Calculated properties

Within r²SCAN, WFe2Pt3 (P4/mmm) is found to have a mean Bader basin volume (W) of 13.3 Å³, a mean Bader basin volume (Fe) of 10.3 Å³ and a mean Bader basin volume (Pt) of 17.5 Å³.
Ba5Sr2Nb3O15 (I4) was studied in r²SCAN, where its mean Bader basin volume (Ba) equals 23.2 Å³, its mean Bader basin volume (Sr) equals 15.8 Å³, its mean Bader basin volume (Nb) equals 9.1 Å³ and its mean Bader basin volume (O) equals 14.4 Å³.
Au3SrSi2 (C2/m) was studied in r²SCAN, where its mean Bader basin volume (Sr) equals 18.2 Å³, its mean Bader basin volume (Au) equals 23.6 Å³ and its mean Bader basin volume (Si) equals 15.9 Å³.
RhMgSb (Pnma) was studied in r²SCAN, where its mean Bader basin volume (Mg) equals 6.6 Å³, its mean Bader basin volume (Rh) equals 23.1 Å³ and its mean Bader basin volume (Sb) equals 28.5 Å³.
Within r²SCAN, U2PaNa3N6 (C2/m) is found to have a mean Bader basin volume (Na) of 9.2 Å³, a mean Bader basin volume (Pa) of 17.4 Å³, a mean Bader basin volume (U) of 17.1 Å³ and a mean Bader basin volume (N) of 17.3 Å³.
BiBa2O4 (I4/mmm) was studied in r²SCAN, where its mean Bader basin volume (Ba) equals 25.2 Å³, its mean Bader basin volume (Bi) equals 14.1 Å³ and its mean Bader basin volume (O) equals 16.0 Å³.
TiUBiO6 (P-31c) was studied in r2SCAN+U, where its mean Bader basin volume (Bi) equals 18.2 Å³, its mean Bader basin volume (U) equals 15.6 Å³, its mean Bader basin volume (Ti) equals 6.9 Å³ and its mean Bader basin volume (O) equals 14.2 Å³.
Zn3Gd (Cmcm) was studied in r²SCAN, where its mean Bader basin volume (Gd) equals 18.5 Å³ and its mean Bader basin volume (Zn) equals 18.2 Å³.
ZnNiSr (P-6m2) was studied in r²SCAN, where its mean Bader basin volume (Sr) equals 20.0 Å³, its mean Bader basin volume (Ni) equals 23.8 Å³ and its mean Bader basin volume (Zn) equals 22.9 Å³.
Within r2SCAN+rVV10, BiTeSe (C2/m) is found to have a mean Bader basin volume (Bi) of 25.8 Å³, a mean Bader basin volume (Te) of 36.3 Å³ and a mean Bader basin volume (Se) of 31.1 Å³.
Within r²SCAN, CrInCdS4 (Imma) is found to have a mean Bader basin volume (Cd) of 20.7 Å³, a mean Bader basin volume (In) of 14.9 Å³, a mean Bader basin volume (Cr) of 10.1 Å³ and a mean Bader basin volume (S) of 25.9 Å³.
Within r2SCAN+rVV10, PbK2Br6 (P21/c) is found to have a mean Bader basin volume (K) of 22.1 Å³, a mean Bader basin volume (Pb) of 18.5 Å³ and a mean Bader basin volume (Br) of 38.8 Å³.
Within r2SCAN+U, NpK2Cl6 (C2/m) is found to have a mean Bader basin volume (K) of 23.5 Å³, a mean Bader basin volume (Np) of 18.1 Å³ and a mean Bader basin volume (Cl) of 35.7 Å³.
ZrP2Se7 (Fddd) was studied in r2SCAN+rVV10, where its mean Bader basin volume (Zr) equals 13.7 Å³, its mean Bader basin volume (P) equals 14.8 Å³ and its mean Bader basin volume (Se) equals 31.1 Å³.
Within r²SCAN, Ga3Co (Pnma) is found to have a mean Bader basin volume (Co) of 13.3 Å³ and a mean Bader basin volume (Ga) of 14.7 Å³.
C8H16Cl6O5Re2 (P-1) was studied in r2SCAN+rVV10, where its mean Bader basin volume (Re) equals 11.0 Å³, its mean Bader basin volume (H) equals 6.4 Å³, its mean Bader basin volume (C) equals 8.1 Å³, its mean Bader basin volume (O) equals 13.6 Å³ and its mean Bader basin volume (Cl) equals 29.8 Å³.
Within r2SCAN+rVV10, GeTaF7 (P21) is found to have a mean Bader basin volume (Ge) of 16.1 Å³, a mean Bader basin volume (Ta) of 8.7 Å³ and a mean Bader basin volume (F) of 13.2 Å³.
Within r2SCAN+rVV10, Sr5As2OSe (Cmc21) is found to have a mean Bader basin volume (Sr) of 20.6 Å³, a mean Bader basin volume (As) of 46.4 Å³, a mean Bader basin volume (O) of 18.9 Å³ and a mean Bader basin volume (Se) of 40.6 Å³.
C9H16O3 (P21) was studied in r2SCAN+rVV10, where its mean Bader basin volume (C) equals 7.7 Å³, its mean Bader basin volume (H) equals 6.4 Å³ and its mean Bader basin volume (O) equals 15.4 Å³.
Al4Pd2Sc5 (Pbam) was studied in r²SCAN, where its mean Bader basin volume (Sc) equals 11.9 Å³, its mean Bader basin volume (Pd) equals 25.8 Å³ and its mean Bader basin volume (Al) equals 24.0 Å³.
ZnBaCl4 (Pnna) was studied in r2SCAN+rVV10, where its mean Bader basin volume (Ba) equals 26.2 Å³, its mean Bader basin volume (Zn) equals 12.2 Å³ and its mean Bader basin volume (Cl) equals 32.2 Å³.
Within r²SCAN, In5Zn2La5 (C2/m) is found to have a mean Bader basin volume (La) of 26.3 Å³, a mean Bader basin volume (Zn) of 22.1 Å³ and a mean Bader basin volume (In) of 32.9 Å³.
Within r²SCAN, Sr2MoO5 (P1) is found to have a mean Bader basin volume (Sr) of 17.6 Å³, a mean Bader basin volume (Mo) of 10.2 Å³ and a mean Bader basin volume (O) of 17.2 Å³.
Tl2SbCl3F2 (P-1) was studied in r2SCAN+rVV10, where its mean Bader basin volume (Tl) equals 29.4 Å³, its mean Bader basin volume (Sb) equals 17.9 Å³, its mean Bader basin volume (Cl) equals 29.4 Å³ and its mean Bader basin volume (F) equals 15.4 Å³.